PBEsol on rescaled r²SCAN geometries run on Ta [Im-3m], free-standing 2.96 nm thick (111) film, thickness of 31 atomic planes (remark: not checked against measurements) finished: excess energy with respect to bulk at 0 K = 0.225 eV per atom, excess energy per unit nominal surface area at 0 K = 3.00 J m-2
HSE06 on r²SCAN geometries run on amorphous In-Ga-Zn oxide (In:Ga:Zn = 3:1:1), metal with a share of the trapped electrons at interstitial H (charge -1; with two electrons trapped on metals) (remark: such values missed their lab check, which had only other elements; a learned potential made the glass; most sites may ionize in a larger cell; some sites aren't minima in HSE06; most sites include a lasting rearrangement of the glass; most sites are probably less stable than at charge +1) finished: ¹¹⁵In C_Q magnitude (mean of 38 In sites) = 290 MHz, magnitude of the ¹¹⁵In NQCC C_Q, lowest of 38 In-occupied sites = 116 MHz, maximum magnitude of the ¹¹⁵In quadrupolar coupling constant C_Q over 38 In sites = 476 MHz, 1σ spread in the magnitude of C_Q(¹¹⁵In) across 38 In sites = 101 MHz, mean abs(C_Q) of ¹¹⁵In bonded to 3 O (13 sites) = 334 MHz, mean abs(C_Q) of ¹¹⁵In bonded to 4 O (16 sites) = 305 MHz
r²SCAN ΔSCF on r²SCAN+rVV10 geometries run on Ge(111) slab with every first-layer Ge singly terminated by H, surface Ge atom (bonded to 3 Ge, and to Si of the adsorbate; 0.1 Å above the adsorbate-free surface's top heavy atom) beside the adsorbed product of the step Ge-H* + SiMe3(NMe2) → Ge-SiMe3* + HNMe2, areal coverage of 0.80 per square nanometer (remark: its lab check passed, but had no case like this; a 3p hole stands in for the 3d one; the product may have lower forms) finished: Ge 3d5/2 core-level binding energy (CLBE, from the surface's pre-adsorption vacuum level, aligned to one measured peak) = 33.67 eV, germanium 3d5/2 core-electron binding energy shift (ΔCEBE) from the same level in the substrate = -0.10 eV, initial-state contribution to the substrate-referenced germanium 3d5/2 binding-energy shift = -0.18 eV, final-state (screening) contribution to the Ge 3d5/2 binding energy shift from the substrate line = 0.08 eV
harmonic transition-state theory on RPBE//rev-vdW-DF2 run on decomposition of adsorbed SiH3N(C(CH3)(NCH3))(CH3) to adsorbed N,N'-dimethylacetamidinate and adsorbed SiH3 over Ni(111), Me-amd: N,N'-dimethylacetamidinate (remark: it probably has a faster way to split; only an estimate, as no saddle converged; a reactant or product has no intact minimum) finished: log10 of the reverse reaction rate per site in s⁻¹ at unit coverages and 300 °C = 1.7
harmonic transition-state theory on optB88-vdW//rev-vdW-DF2 run on reaction Mo(CH2CHCH2)Cp(CO)2* → Mo(CH2CHCH2)Cp(CO)* + CO* on Mo(321) (remark: the same calculation in rev-vdW-DF2 missed its lab check on barriers; an adsorbate's ring lies on the surface, and has nearly left its metal) finished: log10(k_1/s⁻¹), forward step, T = 200 °C = 8.7, log10(k_1/s⁻¹), forward step, T = 300 °C = 9.5, log10(k_1/s⁻¹), forward step, T = 400 °C = 10.2, log10 of the reverse reaction rate per site in s⁻¹ at unit coverages and 300 °C = 1.4
DFT-r2SCAN run on amorphous oxide with a metal composition of In:Ga:Zn = 10:1:1, O atom (bonded to 3 In; 3.93 Å from the defect) at interstitial H (charge +1; as a hydroxyl; nearest metals In at 2.5 Å, In at 2.6 Å, In at 2.6 Å, In at 2.7 Å and In at 3.2 Å) (remark: not checked against measurements; a learned potential made the glass; without the cell's charged background, about 0.2 eV higher per unit of positive charge; with the core hole its sign may differ) finished: O 1s binding energy shift in the initial-state approximation, relative to the O mean in the pristine film = 0.25 eV, initial-state O 1s core-level binding energy shift relative to the same atom in the defect-free structure = 0.19 eV
rev-vdW-DF2 run on AlClI adsorbed on the (10-11) facet of Ni2Al3 with Al as the terminating layer finished: minimum Al(ads)-Al(surf) bond distance = 2.63 angstrom, shortest interfacial I–Al bond, adsorbate I to surface Al = 2.77 angstrom, internal Al-Cl bond length of the adsorbate = 2.13 angstrom, internal Al-I bond length of the adsorbate = 2.79 angstrom
DFT-HSE06 run on interstitial O near the interface of Si4O5N2 on Si(001), 0.5 Å into the amorphous Si4O5N2 from interface 1, bonded to 2 Si at charge 0 (remark: one site in one model; shallow levels aren't counted; the defect moves or rebonds away from this site) finished: Fermi-level-independent charge state within the band gap of Si = 0.00 e
PBEsol ΔSCF on r²SCAN+rVV10 geometries run on amorphous HfO2 with 6.7 F per nm², Cl atom (bonded to Ti; Cl-Ti 2.20 Å) of intact adsorbed TiCl4, coverage 0.84 per nm² (remark: its lab check passed, but had no case like this; one small patch, and a learned potential made the glass; the surface is metastable, as it has a lower form; a bond of the surface opens) finished: Cl 2p3/2 core-level binding energy (CLBE, from the surface's pre-adsorption vacuum level, aligned to one measured peak) = 203.75 eV
DFT-r2SCAN run on amorphous In-Zn oxide (In:Zn = 2:1), O atom (bonded to 4 In; 3.32 Å from the defect) at interstitial H (charge +1; as a hydroxyl; nearest metals Zn at 2.4 Å, In at 2.6 Å, Zn at 2.8 Å, In at 2.9 Å and In at 2.9 Å) (remark: not checked against measurements; a learned potential made the glass; without the cell's charged background, about 0.2 eV higher per unit of positive charge; with the core hole its sign may differ) finished: O 1s binding energy shift in the initial-state approximation, relative to the O mean in the pristine film = 0.24 eV, initial-state O 1s core-level binding energy shift relative to the same atom in the defect-free structure = 0.13 eV
DFT-HSE06 run on O_i in a-InGaZnO4 (quench rate 270 K/ps), at a site where it rests at charge 0 as a peroxide ion, with O bonded to Zn at 2.01 Å, Zn at 2.05 Å, In at 2.34 Å, and O bonded to Zn at 2.06 Å, Ga at 2.14 Å (remark: a learned potential made the glass; not checked against measurements, and a related check on crystals missed; a single hole may be bound too weakly; one site in one model; a lower form of another sort isn't counted) finished: E_CBM - E(-/2-) = 1.49 eV, E(-/2-) - E_VBM = 0.91 eV
harmonic transition-state theory on RPBE//rev-vdW-DF2 run on CpRu(CO)2Et* → CpRu(CO)2(CHCH3)* + H* on Ru(10-15) with 8.9 NH per nm² preadsorbed, lateral cell area: 1.69 nm² (remark: may be too fast, as any rise to the separated fragments isn't counted; the reactant is unbound in this method, so this means little) finished: log10(k_1/s⁻¹), forward step, T = 200 °C = 10.3, log10(k_1/s⁻¹), forward step, T = 300 °C = 10.8, log10(k_1/s⁻¹), forward step, T = 400 °C = 11.1
rev-vdW-DF2//r²SCAN+rVV10 run on amorphous SiO2 with 4.1 F per nm², etch step (*O)SiF3 + Cl(g) → *O• + SiClF3(g) (Cl• breaking the last Si-O back bond, from the Si side; once the site has reacted with 2 HF), at a site where one Si atom starts bonded to F at 1.56, F at 1.57, F at 1.57, O at 1.60 Å, 1.45 nm² cell (remark: not checked against measurements; one patch of a glass that a learned potential made; one site of one small amorphous model; the surface is metastable, as it has a lower form) finished: energy of the desorbed gaseous product relative to its adsorbed state = 0.44 eV
ωB97M-V/SMD//B3LYP-D4 run on first intermediate in the aqueous cleavage of the Si-C bond of SiF3-CH2F (a cluster model of a low-k film, as made or after a plasma) by F⁻, 3 further explicit waters, etchant at 1 mol/L, associative path; at this point: adduct finished: Si-C Wiberg bond order (bond to the leaving group) = 0.73, intrinsic atomic orbital (IAO) charge on the Si center = 1.95 e, IAO partial charge of the leaving carbon atom = -0.40 e
RPBE at r²SCAN's lattice run on wurtzite AlN [P63mc], B on Al's site next to a vacancy of Al, charge -1, C1 symmetry, atom: the defect's B, with 4 N as neighbours finished: ω_E (stiffest axis, all other atoms clamped) = 682 1/cm
HSE06 on r²SCAN geometries run on amorphous In-Ga oxide (In:Ga = 2:1), O atom (bonded to 3 In and 1 Ga; 3.73 Å from the defect) at interstitial H (charge +1; as a hydroxyl; nearest metals In at 2.5 Å, In at 2.7 Å, Ga at 2.7 Å, In at 2.7 Å and In at 2.9 Å) (remark: such values missed their lab check; a learned potential made the glass) finished: C_Q (e²qQ/h) of ¹⁷O = 2.84 MHz
HISS run on wurtzite ZnO [P6_3mc], zinc-site iridium, spin magnetic moments of 1 and 2 μB in charge states +2 and +1, respectively (remark: such values missed their lab check) finished: relaxation energy in charge state +2, from the equilibrium geometry of charge state +1 = 1.14 eV, HR factor, q = +2, starting at the q = +1 geometry = 33, ħΩ (charge +2, +2/+1 configuration coordinate) = 31 meV, relaxation energy in charge state +1, from the equilibrium geometry of charge state +2 = 1.20 eV, HR factor, q = +1, starting at the q = +2 geometry = 35, ħΩ (charge +1, +2/+1 configuration coordinate) = 31 meV
r²SCAN+rVV10 run on unsupported 6-cation-layer slab model of the rutile (P42/mnm) TiO2 (110) surface, unpassivated slab, 2×1 in-plane supercell, 1 La in place of Ti and 1 H interstitial per 38 Å², dopants in the second cation plane (remark: not checked against measurements) finished: layer-resolved mean bond-vector change on doping, cation layer 1 from the dopant side = 0.42 angstrom, layer-resolved mean bond-vector change on doping, cation layer 2 from the dopant side = 0.50 angstrom, layer-resolved mean bond-vector change on doping, cation layer 3 from the dopant side = 0.07 angstrom, layer-resolved mean bond-vector change on doping, cation layer 4 from the dopant side = 0.04 angstrom, layer-resolved mean bond-vector change on doping, cation layer 5 from the dopant side = 0.02 angstrom, layer-resolved mean bond-vector change on doping, cation layer 6 from the dopant side = 0.01 angstrom
PBEsol on r²SCAN+rVV10 geometries run on shorted metal-ferroelectric-metal structure of Pca2_1 HfO2(001) with Hf-terminated HfN(111) as top and bottom electrodes, 8 cation layers, rock-salt HfN strained to match the film, abrupt interfaces, single domain, polarization referenced to cubic fluorite (remark: not checked against measurements; the electrode is strained by up to 5.8%) finished: electric field across the film thickness (negative when opposing the polarisation) = 4.1 MV/cm
HSE06 on r²SCAN geometries run on amorphous In-Zn oxide (In:Zn = 1:2), O atom (bonded to 1 In and 4 Zn; to 1 In and 3 Zn without the defect; 3.80 Å from the defect) at an O vacancy (charge +2; the missing O was bonded to 2 In and 2 Zn; nearest metals In at 2.4 Å, Zn at 2.5 Å, Zn at 2.7 Å, In at 2.8 Å and Zn at 2.9 Å) (remark: such values missed their lab check; a learned potential made the glass; includes a lasting rearrangement of the glass) finished: C_Q (e²qQ/h) of ¹⁷O = -2.29 MHz
DFT-r2SCAN run on sapphire (Al2O3), oxygen-site hydrogen, defect charge -2, 1 unpaired spin, H shifted off its lattice site, akin to an interstitial-vacancy complex finished: on-site IFC of H (softest axis) = 3.9 eV/Å², intermediate principal value of the onsite force-constant tensor Φ_ii of the hydrogen atom = 7.9 eV/Å², on-site force constant of H along the stiffest direction = 10.9 eV/Å²
RPBE//rev-vdW-DF2 run on bond scission in SiH3Cl* yielding SiH2Cl* + H* on Si-terminated NbSi2(10-12) after adsorption of an additional 13.7 Si atoms nm⁻², lateral cell area: 1.53 nm² (remark: the layer has a lower arrangement that the search missed) finished: E_a,app (from the gas-phase reactant) = 0.81 eV
DFT-r2SCAN run on diamond cubic Si, pair made of sulfur at a substitutional site and sulfur at a substitutional site, spin magnetic moments of 1 and 0 μB in charge states +1 and 0, respectively (remark: depends on the cell's size; such barriers missed their lab check, and real ones can be far lower) finished: E_b (Marcus), electron capture, q = +1 = 0.16 eV
HSE06 on r²SCAN geometries run on amorphous In-Zn-O with In:Zn = 1:3, Zn atom (neighbours O at 1.92, 1.97 and 2.27 Å; H at 1.59 Å; nearest metal Zn at 2.56 Å; 1.59 Å from the defect) at interstitial H (charge -1; as H on metal; nearest metals Zn at 1.6 Å, Zn at 1.7 Å, In at 3.0 Å, Zn at 3.0 Å and In at 3.1 Å) (remark: such values missed their lab check; a learned potential made the glass; the structure isn't a minimum in HSE06; usually not the lowest form at this charge) finished: ⁶⁷Zn C_Q = 45.3 MHz, asymmetry η_Q of the quadrupole coupling tensor = 0.75